Simulation summary

[PET-MAD-S 1.6 (machine-learned potential)] Zr8PdPt7Sn2Ge2Si4 (Cm): maximum phonon frequency at Γ (simulation cell) = 295.8 cm⁻¹, enthalpy of mixing ΔH_mix from the Pm end members Zr4Pt4SnGeSi2 and Zr4Pd4SnGeSi2 = 4.939 meV/atom
[DFT-PBEsol] Lu6Al2N (Fm-3m): maximum phonon frequency at Γ (simulation cell) = 425.3 cm⁻¹, νH = 0.219, aggregate compressional wave velocity VP = 3.868 km s⁻¹, speed of sound (shear waves, polycrystal) = 2.321 km s⁻¹, elastic-constant Debye temperature TD = 274.8 K
[EAM (force field)] ZrPtNiPd3 (R3m): maximum phonon frequency at Γ (simulation cell) = 335.0 cm⁻¹
[EAM (force field)] TiCuAg3Al (Amm2): maximum phonon frequency at Γ (simulation cell) = 236.3 cm⁻¹, enthalpy of mixing ΔH_mix from the Cmmm end members TiCu4Al and TiAg4Al = 25.00 meV/atom
[PET-OMAD-S (machine-learned potential)] K2Cu2Si3C (I4mm): maximum phonon frequency at Γ (simulation cell) = 1201 cm⁻¹
[PET-MAD-S 1.6 (machine-learned potential)] GaAl2B2P3N2 (Imm2): maximum phonon frequency at Γ (simulation cell) = 831.4 cm⁻¹
[PET-MAD-S 1.6 (machine-learned potential)] LaAlS3 (R-3c): maximum phonon frequency at Γ (simulation cell) = 395.7 cm⁻¹
[PET-MAD-S 1.6 (machine-learned potential)] CaMg2CdTeSe3 (Immm): maximum phonon frequency at Γ (simulation cell) = 262.3 cm⁻¹
[DFT (r2SCAN)] Mn3CuIn4 (I4/mmm) (remark: not the ground state; doubtful): maximum phonon frequency at Γ (simulation cell) = 216.1 cm⁻¹, enthalpy of mixing ΔH_mix from the P4/mmm end members MnIn and CuIn = -6.141 meV/atom
[PET-OMat-S (machine-learned potential)] Mg2PbCu2In2 (C2/m): maximum phonon frequency at Γ (simulation cell) = 282.4 cm⁻¹
[rev-vdW-DF2] B4P3N (Imm2): maximum phonon frequency at Γ (simulation cell) = 1149 cm⁻¹
[SevenNet-0 (machine-learned potential)] LuScCu2O2SeS (Imm2): maximum phonon frequency at Γ (simulation cell) = 580.4 cm⁻¹
[MACE-MPA-0 (machine-learned potential)] Al3GaAs3Sb (Cm): maximum phonon frequency at Γ (simulation cell) = 333.5 cm⁻¹, enthalpy of mixing ΔH_mix from the Pm end members Ga4As3Sb and Al4As3Sb = -2.158 meV/atom
[PET-OMAD-S (machine-learned potential)] Au4ZnHgGe2S8 (Pm): maximum phonon frequency at Γ (simulation cell) = 370.1 cm⁻¹
[HSEsol] Cu3NiTe2Se2 (Cmm2): maximum phonon frequency at Γ (simulation cell) = 248.9 cm⁻¹
[MACE-MPA-0 (machine-learned potential)] Cs4KRb3Hg4Te4 (P222): maximum phonon frequency at Γ (simulation cell) = 98.60 cm⁻¹, enthalpy of mixing ΔH_mix from the P4222 end members CsRbHgTe and CsKHgTe = 1.471 meV/atom